Simulation summary

## a-In–Ga–Zn–O with cation ratio In:Ga:Zn = 3:1:2, O atom (bonded to 4 In; 2.94 Å from the defect) at an O vacancy (charge 0; the missing O was bonded to 2 In and 1 Ga; nearest metals In at 1.7 Å, In at 1.9 Å, Ga at 2.3 Å, In at 3.3 Å and In at 3.7 Å)
HSE06 on r2SCAN geometries results
remark: such values missed their lab check; a learned potential made the glass; it may ionize in a larger cell; the sign means little, as η is near 1
¹⁷O quadrupolar coupling constant C_Q: 2.14 MHz